## BiIn2Cu2Co2Sb (space group P1), P1 chemical order, 50% hetero-pairs
r²SCAN results
electronic DOS in a window of about ±0.4 eV centered on the Fermi energy: 0.543 states/eV per atom
ΔE vs. Pm order: -4.292 meV atom⁻¹

## PtSrGe3 (space group I4mm)
rev-vdW-DF2 results
average volume per atom: 21.5 A^3/atom

## AgLaSrSe3 (space group C2/m), biaxially strained by -0.75% in the (010) plane
r²SCAN results
average volume per atom: 27.9 A^3/atom

## Al4BPAs4 (space group Imm2)
PET-MAD-S 1.6 (machine-learned potential) results
Debye temperature (elastic): 450.9 K

## wurtzite ZnS (space group P63mc)
r²SCAN results
calculated bandgap energy: 2.79 eV
measured: band gap 3.91 eV (2H, 2 K, gap at Gamma)

## In5NiY3 (space group P-62m)
GGA-PBEsol results
remark: without LO-TO splitting
ω_max(Γ): 174 cm-1

## Al3Ga2InAs6 (space group P3m1)
r²SCAN results
directionally averaged hole effective mass (harmonic mean): 0.264 mₑ

## Ni4RhTa (space group F-43m), biaxially strained by -1% in the (111) plane
HSE results
average volume per atom: 11.7 A^3/atom

## Au3Cr (space group I4/mmm)
r²SCAN results
average volume per atom: 17.1 A^3/atom

## Co3AsO8 (space group R-3m)
r2SCAN-L results
DOS spin polarization near E_F: -59.20 %
largest local magnetic moment (spin contribution): 0.460 μB

## Al4Fe3Mn (space group P4/mmm)
GGA-PBEsol results
electronic DOS in a window of about ±0.2 eV centered on the Fermi energy: 0.961 states/eV per atom
DOS spin polarization near E_F: -66.15 %
largest local magnetic moment (spin contribution): 2.156 μB
E_MCA (positive: easy axis, negative: easy plane): 0.048 meV atom⁻¹
MAE per unit volume (positive for easy-axis anisotropy): 0.646 MJ/m³
orbital contribution to the magnetic moment of the most magnetic element: 0.043 μB

## Pt3Co3ReMn2V3 (space group P-1), under biaxial strain of +1.5% in the (100) plane, other dimensions fixed
PET-OMat-S (machine-learned potential) results
strain energy per atom: 6.462 meV atom⁻¹
mean in-plane normal stress in the tension-positive convention: 5.555 GPa

## HfZr2S2Se4 (space group P3m1), under biaxial strain of +1.5% in the (0001) plane, other dimensions fixed
r2SCAN+rVV10 results
average nearest-neighbour interatomic distance: 2.640 Å
minimum first-shell distance around Hf: 2.564 Å
maximum first-shell Hf–neighbour separation r_max: 2.689 Å

## Ta3TiC2Pb2 (space group P3m1)
HSEsol results
remark: without LO-TO splitting
ω_max(Γ): 687 cm-1

## BaZrN2 (space group R-3m)
PET-OMAD-S (machine-learned potential) results
B_0: 141 GPa

## LaCuPb (space group P63mc), on the lattice of DyCuPb
GGA-PBEsol results
electronic DOS in a window of about ±0.2 eV centered on the Fermi energy: 0.175 states/eV per atom